Calculated properties

| compound | symmetry | method | ΔH_f [eV/atom] |
|---|---|---|---|
| Fe3Pd3Pt2 | Pmmm | DFT (r2SCAN) | -0.23 |
| ZnHf4N3 | P63/mmc, #194 | DFT (r2SCAN) | -1.47 |
| Ta4VTe4 | Pbam | r2SCAN+rVV10 | -0.39 |
| C16H12Br2F2S2 | P-1 | r2SCAN+rVV10 | -0.12 |
| Y2Rh5Zn2Sn | P4/mbm | DFT (r2SCAN) | -0.70 |
| Ca3Ag2Sn | P4/mmm, #123 | DFT (r2SCAN) | -0.43 |
| Cu2HgO3 | Pmmn | DFT (r2SCAN) | -0.56 |
| LiPd6Si4 | P-6m2, #187 | DFT (r2SCAN) | -0.63 |
| Ba2MgAu3Sb4 | P-4m2, #115 | r2SCAN+rVV10 | -0.72 |
| La2RhAuCd4 | Amm2, #38 | DFT (r2SCAN) | -0.58 |
| Tl3Mg2CdF9 | P-3m1, #164 | DFT (r2SCAN) | -2.81 |
| Na2PtBr4 | I4/mmm, #139 | r2SCAN+rVV10 | -1.09 |